Calculated properties

strained cells' stresses (r²SCAN) run on trigonal PbBiTe4 (space group P-3m1), temperature: 600, bands: hse06, carriers: holes, doping: 19 finished: longitudinal modulus used as AMSET input = 45 GPa
strained cells' stresses (r²SCAN+rVV10) run on GaGe2SbTe6 (space group R3), temperature: 600, bands: hse06, carriers: holes, doping: 19 finished: longitudinal modulus used as AMSET input = 47 GPa
strained cells' stresses (r²SCAN+rVV10) run on rhombohedral InSbSi2Te6 (space group R3), temperature: 600, bands: hse06, carriers: electrons, doping: 19 finished: longitudinal modulus used as AMSET input = 45 GPa
strained cells' stresses (r²SCAN+rVV10) run on monoclinic Ga2Te3 (space group Cc), temperature: 600, bands: hse06, carriers: holes, doping: 19 finished: longitudinal modulus used as AMSET input = 57 GPa
strained cells' stresses (r²SCAN) run on orthorhombic CuInHfS3 (space group Cmcm), temperature: 900, bands: hse06, carriers: electrons, doping: 19 finished: longitudinal modulus used as AMSET input = 79 GPa
DFT (r2SCAN) run on tetragonal InGaTe5 (space group I-4), temperature: 600, carriers: electrons, doping: 19 finished: longitudinal modulus used as AMSET input = 38 GPa
strained cells' stresses (r²SCAN) run on hexagonal LaP (space group P6_3/mmc) finished: longitudinal modulus used as AMSET input = 134 GPa
strained cells' stresses (r²SCAN) run on InSbO4 (space group P21/c), temperature: 300, bands: hse06, carriers: electrons, doping: 19 finished: longitudinal modulus used as AMSET input = 311 GPa
strained cells' stresses (r²SCAN+rVV10) run on tetragonal AgIn5Te8 (space group P-42m) finished: longitudinal modulus used as AMSET input = 48 GPa
strained cells' stresses (r²SCAN) run on K4CdGa12Sb6P4 (space group I-43m), temperature: 900, bands: hse06, carriers: electrons, doping: 19 finished: longitudinal modulus used as AMSET input = 98 GPa
strained cells' stresses (r²SCAN+rVV10) run on orthorhombic LaY3Rh3PtSbTe3 (space group Amm2), temperature: 600, bands: hse06, carriers: holes, doping: 19 finished: longitudinal modulus used as AMSET input = 163 GPa
strained cells' stresses (r²SCAN+rVV10) run on Sn2TeSe (space group P21/c), temperature: 600, bands: hse06, carriers: electrons, doping: 19 finished: longitudinal modulus used as AMSET input = 49 GPa